Calculated properties

Within r²SCAN+rVV10, Cl6IrLiTl2 (P-3m1, #164) is found to have a principal EFG component V_zz at the Li site of 0.026 ×10²¹ V/m², a η_Q(Li) of 0.00, a Li NQCC (absolute value) of 0.025 MHz, a highest nuclear quadrupole resonance frequency of lithium of 0.013 MHz, a principal EFG component V_zz at the Tl site of 2.61 ×10²¹ V/m² and a η_Q(Tl) of 0.00.
Y4GeS3 (R-3m) was studied in r2SCAN, where its elastic shear modulus equals 52.7 GPa, its Young's modulus equals 131 GPa, its Poisson's ratio (μ) equals 0.24, its crystallographic density D_x equals 4.86 g/cm3, its bulk modulus −V(∂P/∂V) equals 84.5 GPa and its universal anisotropy factor A_U equals 0.79.
Within r2SCAN, As4BaNi2 (Immm, #71) is found to have a 450 nm reflectance of 44 %, a 550 nm reflectance of 46 %, a 633 nm reflectance of 53 % and a 650 nm reflectance of 53 %.
Within r²SCAN+U shifted to the HSE06 gap, Ni2CoTi3(PO4)6 (P1) is found to have a refractive index at 589 nm for light polarized at 55° to a of 1.91, an index of refraction at 589 nm along a principal axis tilted 54° from b of 1.91 and a refractive index at 589 nm at 34° to the c axis of 1.94.